Formula; System; Functional; Remark; Result
hydroxylated α-Al2O3(0001), with 15.3 bridging OH per nm²; "Al atom (in C2H6Al; bonded to 2 C, and to 2 O of the surface) of the adsorbed product of the step O-H* + AlMe3 → O-AlMe2* + CH4, coverage 0.73 per nm²"; PBEsol ΔSCF on r2SCAN+rVV10 geometries; "not checked against measurements; the product may have lower forms"; core-level Al 2p3/2 binding-energy shift (relative to Al bonded to 3 C in gaseous AlMe3) -2.15 eV
bare AlN(10-10); "surface Al atom (bonded to 3 N, and to N of the adsorbate; level with the adsorbate-free surface's top heavy atom) beside reacted SiMe3(NHSiMe3) (split into C5H16NSi2 (on Al and N) and CH3 (on Al)), coverage 0.59 per nm²"; HSE06 ΔSCF on r2SCAN+rVV10 geometries; "its lab check passed, but had no case like this; other products may be lower"; core-level Al 2p3/2 binding-energy shift (relative to the substrate's own line) 0.32 eV